When an O atom (bonded to C, and to Hf of the surface; O-C 1.27 Å, O-surface Hf 2.26 Å) of intact adsorbed Co(CO)3(NO) on hydroxylated monoclinic HfO2(-111) surface (2.3 terminal OH/nm², 2.3 bridging OH/nm²) (coverage 0.76 × 10¹⁴ cm⁻²) is calculated with r²SCAN on r²SCAN+rVV10 geometries (remark: a bond of the surface opens), the atoms-in-molecules (AIM) charge on O in the ground state is -1.24 e, the atoms-in-molecules (AIM) charge on O with the core vacancy present and its charge counted is -0.74 e and the Bader electrons gained by the adsorbate upon core-hole creation (overestimates the charge transfer) is 0.27.